Simulation summary

Formula; System; Functional; Remark; Result
amorphous mixed oxide of indium, gallium and zinc in the atomic proportions 5:1:3; "Ga atom (neighbours O at 1.82, 1.83 and 1.88 Å; nearest metal Ga at 3.04 Å; 1.84 Å from the defect) with the most spin in its sphere at an O vacancy (charge +1; the missing O was bonded to 1 Ga and 2 Zn; nearest metals Ga at 1.8 Å, Zn at 2.0 Å, Zn at 2.2 Å, In at 2.9 Å and Ga at 3.4 Å)"; LAK on r²SCAN geometries; "a learned potential made the glass; this form is never the stable one in HSE06"; "s-like net spin within the atom's PAW radius 0.048 electrons; p component of the local spin magnetization in the PAW sphere 0.069 electrons; local d spin magnetization in the PAW sphere 0.010 electrons"
amorphous Ga-Zn oxide (Ga:Zn = 5:1); "Ga atom (neighbours O at 1.81, 1.82, 1.82 and 1.93 Å; nearest metal Ga at 2.87 Å; 3.09 Å from the defect) at an O vacancy holding one H (charge 0; as H on metal; the missing O was bonded to 2 Ga and 1 Zn; nearest metals Ga at 1.8 Å, Ga at 2.0 Å, Zn at 2.4 Å, Ga at 3.1 Å and Ga at 3.1 Å)"; LAK on r²SCAN geometries; "a learned potential made the glass; this form is never the stable one in HSE06"; "s-like net spin within the atom's PAW radius -0.002 electrons; p component of the local spin magnetization in the PAW sphere -0.004 electrons; local d spin magnetization in the PAW sphere 0.000 electrons"
amorphous mixed oxide of indium, gallium and zinc in the atomic proportions 5:1:6; "O atom (neighbours Zn at 2.12 Å (which has 5 O), In at 2.13 Å (4 O), In at 2.15 Å (4 O); 2.11 Å from the defect) at an O vacancy (charge +1; the missing O was bonded to 2 In and 2 Zn; nearest metals Zn at 2.0 Å, In at 2.0 Å, In at 2.1 Å, Zn at 2.2 Å and Zn at 3.1 Å)"; HSE06 on r²SCAN geometries; "a learned potential made the glass; it may ionize in a larger cell; this form is never the stable one in HSE06"; "s-like net spin within the atom's PAW radius 0.007 electrons; p component of the local spin magnetization in the PAW sphere 0.071 electrons"
amorphous mixed oxide of indium, gallium and zinc in the atomic proportions 1:3:2; "O atom (neighbours Ga at 1.77 Å (which has 3 O), Ga at 1.86 Å (4 O); 2.76 Å from the defect) at an O vacancy (charge +1; the missing O was bonded to 2 Ga and 1 Zn; nearest metals Ga at 1.9 Å, Zn at 2.0 Å, Ga at 2.2 Å, Ga at 3.7 Å and Zn at 3.9 Å)"; r2SCAN meta-GGA; "a learned potential made the glass; this form is never the stable one in HSE06"; "s-like net spin within the atom's PAW radius 0.004 electrons; p component of the local spin magnetization in the PAW sphere 0.048 electrons"
amorphous mixed oxide of indium, gallium and zinc in the atomic proportions 3:1:2; "In atom (neighbours O at 2.05, 2.11, 2.18 and 2.28 Å; nearest metal Zn at 2.91 Å; 2.23 Å from the defect) at an O vacancy (charge +1; the missing O was bonded to 2 In and 1 Ga; nearest metals Ga at 1.7 Å, In at 2.2 Å, In at 2.4 Å, Ga at 3.2 Å and Zn at 3.4 Å)"; HSE06 on r²SCAN geometries; "a learned potential made the glass; it may ionize in a larger cell; this form is never the stable one in HSE06"; "s-like net spin within the atom's PAW radius 0.034 electrons; p component of the local spin magnetization in the PAW sphere 0.037 electrons; local d spin magnetization in the PAW sphere 0.019 electrons"
amorphous mixed oxide of indium, gallium and zinc in the atomic proportions 1:1:4; "O atom (neighbours Zn at 1.93 Å (which has 3 O), Zn at 1.94 Å (4 O), Zn at 1.98 Å (4 O), Zn at 2.00 Å (5 O); H at 2.22 Å; 2.22 Å from the defect) at an O vacancy holding two H (charge +1; as two H on metals; the missing O was bonded to 1 In and 3 Zn; nearest metals Zn at 1.8 Å, Zn at 1.9 Å, Zn at 2.1 Å, In at 2.6 Å and Ga at 3.2 Å)"; LAK on r²SCAN geometries; "a learned potential made the glass; this form is never the stable one in HSE06"; "s-like net spin within the atom's PAW radius 0.006 electrons; p component of the local spin magnetization in the PAW sphere 0.156 electrons"
amorphous Ga-Zn-O with Ga:Zn = 1:5; "O atom (neighbours Ga at 1.82 Å (which has 3 O), Zn at 1.91 Å (4 O), Zn at 1.92 Å (4 O); 2.76 Å from the defect) at an O vacancy (charge +1; the missing O was bonded to 2 Ga and 1 Zn; nearest metals Ga at 1.8 Å, Ga at 2.0 Å, Zn at 2.6 Å, Zn at 3.0 Å and Zn at 3.4 Å)"; HSE06 on r²SCAN geometries; "a learned potential made the glass; this form is never the stable one in HSE06"; "s-like net spin within the atom's PAW radius 0.007 electrons; p component of the local spin magnetization in the PAW sphere 0.068 electrons"
amorphous Ga2O3; "Ga atom (neighbours O at 1.85, 1.89 and 1.98 Å; nearest metal Ga at 3.14 Å; 2.42 Å from the defect) with the most spin in its sphere at an O vacancy holding one H (charge 0; as H on metal; the missing O was bonded to 3 Ga; nearest metals Ga at 2.2 Å, Ga at 2.4 Å, Ga at 2.6 Å, Ga at 3.1 Å and Ga at 3.3 Å)"; LAK on r²SCAN geometries; "a learned potential made the glass; this form is never the stable one in HSE06"; "s-like net spin within the atom's PAW radius 0.229 electrons; p component of the local spin magnetization in the PAW sphere 0.135 electrons; local d spin magnetization in the PAW sphere -0.005 electrons"
amorphous mixed oxide of indium, gallium and zinc in the atomic proportions 3:2:1; "In atom (neighbours O at 2.08, 2.15, 2.21, 2.21 and 2.26 Å; nearest metal Zn at 3.33 Å; 5.16 Å from the defect) at an O vacancy (charge +1; the missing O was bonded to 2 In, 1 Ga and 1 Zn; nearest metals Ga at 2.0 Å, Zn at 2.5 Å, In at 2.7 Å, In at 3.1 Å and In at 3.6 Å)"; r2SCAN meta-GGA; "a learned potential made the glass; it may ionize in a larger cell; this form is never the stable one in HSE06"; "s-like net spin within the atom's PAW radius 0.011 electrons; p component of the local spin magnetization in the PAW sphere 0.004 electrons; local d spin magnetization in the PAW sphere 0.001 electrons"
amorphous mixed oxide of indium, gallium and zinc in the atomic proportions 1:3:6; "O atom (neighbours Ga at 1.78 Å (which has 3 O), Ga at 1.79 Å (4 O), Zn at 2.25 Å (5 O); 2.64 Å from the defect) at an O vacancy (charge +1; the missing O was bonded to 1 Ga and 3 Zn; nearest metals Ga at 1.8 Å, Zn at 1.9 Å, Zn at 2.1 Å, Zn at 2.6 Å and Zn at 3.3 Å)"; LAK on r²SCAN geometries; "a learned potential made the glass; this form is never the stable one in HSE06"; "s-like net spin within the atom's PAW radius 0.006 electrons; p component of the local spin magnetization in the PAW sphere 0.059 electrons"
amorphous InGaZnO4; "O atom (neighbours Ga at 1.84 Å (which has 4 O), Ga at 1.97 Å (5 O), In at 2.28 Å (5 O), In at 2.45 Å (6 O); 2.19 Å from the defect) at an O vacancy (charge +1; the missing O was bonded to 1 In, 1 Ga and 1 Zn; nearest metals In at 1.9 Å, Zn at 2.1 Å, Ga at 2.3 Å, In at 3.0 Å and In at 3.4 Å)"; HSE06 on r²SCAN geometries; "a learned potential made the glass; it may ionize in a larger cell; this form is never the stable one in HSE06"; "s-like net spin within the atom's PAW radius 0.014 electrons; p component of the local spin magnetization in the PAW sphere 0.063 electrons"
amorphous mixed oxide of indium, gallium and zinc in the atomic proportions 1:4:1; "Ga atom (neighbours O at 1.85, 1.89 and 1.89 Å; nearest metal Ga at 2.96 Å; 1.71 Å from the defect) with the most spin in its sphere at an O vacancy (charge +1; the missing O was bonded to 1 In and 2 Ga; nearest metals Ga at 1.7 Å, In at 2.2 Å, Ga at 2.7 Å, In at 3.4 Å and Ga at 3.4 Å)"; HSE06 on r²SCAN geometries; "a learned potential made the glass; this form is never the stable one in HSE06"; "s-like net spin within the atom's PAW radius 0.125 electrons; p component of the local spin magnetization in the PAW sphere 0.092 electrons; local d spin magnetization in the PAW sphere 0.012 electrons"